Simulation summary

Formula; Space group; System; Theory; Result; experiment
cubic SrTiO3; Pm-3m; -; DFT-PBEsol; "lattice constant a 3.896 Å; density 5.153 g/cm³; mean distance to the nearest neighbour 2.109 Å; shortest distance from O to its first shell of neighbours 1.948 Å; longest distance from O to its first shell of neighbours 1.948 Å"; a = 3.91 Å (single crystal, substrate, X-ray diffraction), density = 5.13 g/cm³ (specific gravity)
cubic Ba2O6PbSn; Fm-3m; (110) in-plane biaxial strain of +0.8%; DFT-PBEsol; "density 7.723 g/cm³; mean distance to the nearest neighbour 2.248 Å; shortest distance from O to its first shell of neighbours 2.057 Å; longest distance from O to its first shell of neighbours 2.166 Å; strain normal to the (110) plane -0.529 %"; -